Crystal & Symmetry & Case & Functional & Ionization energy [eV] \\
\hline
Ca$_{3}$CoNb$_{2}$O$_{9}$ & #14 & (001) facet & r2SCAN & 4.0 \\
calcium metagermanate wollastonite & - & (10$\bar{1}$) facet & r2SCAN & 6.0 \\